DFT results

Q: What does optB88-vdW give for a (001)-oriented intermetallic Sr$_{3}$Au$_{2}$Sn$_{2}$ surface (C2/m) (22.7 Å film)?
A: The work function is 3.35 eV.

Task: estimate the r2SCAN meta-GGA result for a neutral Al vacancy (next to 8 Al and 4 Cu) in CuAl7 (P1) (32-atom cell, Al-rich).
Answer: E$_{f}$ 0.63 eV

Task: estimate the BEEF-vdW result for Bi substituting for Sb (site 4 of 4) in AlGa$_{5}$As$_{2}$Sb$_{4}$ (Pmm2) (1 in 8).
Answer: ΔE$_{sub}$ 0.52 eV

Task: estimate the HSE06 hybrid DFT result for the calcium iridium silicide CaIr$_{4}$Si$_{2}$ (P4$_{2}$/mnm).
Answer: electronic DOS in a window of about ±0.4 eV centered on the Fermi energy 0.381 states/eV per atom

Task: estimate the r2SCAN+SOC result for Pt substituting for Ag in yttrium ruthenium silver carbide Y$_{2}$RuAgC (P4/mmm) (1 in 6) (remark: doubtful: it includes the strain energy of another functional's geometry).
Answer: ΔE$_{sub}$ -1.22 eV

Q: What does HSE06 hybrid DFT give for S substituting for F in strontium yttrium fluoride SrY$_{2}$F$_{8}$ (P4/mmm) (1 in 24)?
A: The ΔE$_{sub}$ is 5.84 eV.

Task: estimate the DFT (PBEsol) result for a (0001)-oriented intermetallic MgGa$_{2}$ surface (P6$_{3}$/mmc) (6.8 Å film) (remark: doubtful: the cells may differ in a second way, such as a distortion that only some of them made, so their differences needn't come from the stated change).
Answer: E$_{surf}$ 1.33 J/m2

Q: What does r2SCAN meta-GGA give for Cd substituting for Au in intermetallic Ba$_{2}$Au (P$\bar{3}$m1) (1 in 9)?
A: The lattice parameter a is 4.800 Å, the c lattice constant is 7.717 Å, the doped-site bond distance d$_{avg}$, averaged over the 6 nearest neighbours is 3.421 Å and the lattice volume change on a per-atom basis is 1.673 %.

Task: estimate the DFT (PBEsol) result for O substituting for F in lithium fluoride LiF (I4/mmm) (under -1.6% of biaxial strain in the (001) plane, 6.25% O).
Answer: lattice parameter a 2.785 Å, c lattice constant 4.082 Å, doped-site bond distance d$_{avg}$, averaged over the 6 nearest neighbours 2.025 Å and lattice volume change on a per-atom basis 0.827 %

Task: estimate the r2SCAN meta-GGA result for In substituting for Ga (site 1 of 2) in Ga$_{2}$Zn$_{3}$Ge$_{3}$N$_{8}$ (Cmm2) (1 in 4).
Answer: lattice parameter a 6.396 Å, unit cell dimension b 6.408 Å, c lattice constant 9.218 Å, doped-site bond distance d$_{avg}$, averaged over the 4 nearest neighbours 2.135 Å and lattice volume change on a per-atom basis 2.133 %

Task: estimate the HSE03 result for a (110)-oriented intermetallic MgFe$_{4}$Rh$_{5}$ surface (P4/mmm) (6.3 Å film) (remark: doubtful: it includes the strain energy of another functional's geometry).
Answer: E$_{surf}$ 2.08 J/m2

Task: estimate the DFT-LDA result for Al substituting for Ni (site 1 of 4) in intermetallic Fe$_{2}$PtNi$_{2}$ (P4mm) (25% Al).
Answer: electronic DOS in a window of about ±0.4 eV centered on the Fermi energy 1.025 states/eV per atom, spin polarisation in the vicinity of the Fermi level -33.92 %, M$_{tot}$ per cell 11.77 μB and highest spin magnetic moment among all atomic sites 2.628 μB